Compound, Symmetry, System, Functional, Remark, E_surf [J m⁻²]
Cd3Zn2S2Se3, R3m, "(11-20)-oriented surface, 4.1 Å slab", DFT-r2SCAN, -, 0.3
Sr2GeAsSb, P-1, "(0 1 0)-oriented surface, 14.0 Å slab", PET-OMat-S (machine-learned potential), -, 0.2
Ag2CuAl2, R3m, "(11-20)-oriented surface, 4.3 Å slab", DFT-r2SCAN, -, 1.2
NbV2W3Mo6, Cmmm, "(0 1 0)-oriented surface, 9.4 Å slab", PET-OMAD-S (machine-learned potential), -, 3.7
Mn5ZnGa4, P4/mmm, "(1 0 1)-oriented surface, 7.9 Å slab", DFT (LDA), doubtful: it includes the strain energy of another functional's geometry, 2.4
NbV4W5, P4/mmm, "(1 1 0)-oriented surface, 4.4 Å slab", vdW-DF2, doubtful: it includes the strain energy of another functional's geometry, 2.4
ScCoGe, P-62m, "(10-10)-oriented surface, 11.0 Å slab", DFT (LDA), doubtful: it includes the strain energy of another functional's geometry, 2.3
Ca5Mg, P4/mmm, "(1 1 0)-oriented surface, 5.6 Å slab", DFT-HSE06, doubtful: it includes the strain energy of another functional's geometry, 0.5